First-principles data

H-Ge(111) surface with each top Ge atom singly terminated, etch step (*Ge)SiH2Cl + HCl(g) → *GeH + SiH2Cl2(g) (HCl breaking the last Si-Ge back bond), A_cell = 1.25 nm² by transition-state theory on HSE06-D3(BJ)//r2SCAN+rVV10 with a ωB97M-V cluster correction (remark: r2SCAN+rVV10 missed its lab check on barriers) => log₁₀ of the barrier-crossing rate (s⁻¹ per free site) from the gas phase at 25 °C and 1 Torr -21.8, log₁₀ of the barrier-crossing rate (s⁻¹ per free site) from the gas phase at 250 °C and 1 Torr -11.4, log₁₀ of the barrier-crossing rate (s⁻¹ per free site) from the gas phase at 600 °C and 1 Torr -5.7, log10 of the rate constant in s⁻¹ for passage from the adsorbed state through the TS at 25 °C -15.8, log10 of the rate constant in s⁻¹ for passage from the adsorbed state through the TS at 250 °C -4.2
SiO2(101) surface (α-cristobalite) bearing 4.9 OH/nm² as single silanols, reaction O-H* + SbI3 → O-SbI2* + HI (first ligand exchange), in-plane supercell area 1.63 nm² by transition-state theory on ωB97M-V//r2SCAN+rVV10 with a CCSD(T) cluster correction (remark: r2SCAN+rVV10 missed its lab check on barriers; a higher saddle may lie on the way) => log10 r (r in s⁻¹ per free site), from the gas phase at 1 Torr and 100 °C -5.1, log10 r (r in s⁻¹ per free site), from the gas phase at 1 Torr and 200 °C -4.2, log10 r (r in s⁻¹ per free site), from the gas phase at 1 Torr and 300 °C -3.6, log10 r (r in s⁻¹ per free site), from the gas phase at 1 Torr and 400 °C -3.1, common logarithm of the rate constant in s⁻¹ for the adsorbed reactant to cross the barrier at 100 °C -2.5, common logarithm of the rate constant in s⁻¹ for the adsorbed reactant to cross the barrier at 200 °C 0.5
Si(100)-(2×1):Cl with one Cl on each dimer atom, etch step (*Si)SiCl3 + Br(g) → *Si• + SiBrCl3(g) (Br• breaking the last Si-Si back bond; once the site has reacted with 2 Cl2), 1.18 nm² slab cell by transition-state theory on r2SCAN+rVV10 (remark: this method missed its lab check on barriers; a lower path may exist; includes the strain of a crowded layer; semilocal DFT tends to lower or remove radicals' barriers; without the halogen atom's spin-orbit coupling) => log10 r (r in s⁻¹ per free site) from the gas phase at 1 Torr, 25 °C -0.4, log10 r (r in s⁻¹ per free site) from the gas phase at 1 Torr, 250 °C 1.6, log10 r (r in s⁻¹ per free site) from the gas phase at 1 Torr, 600 °C 2.7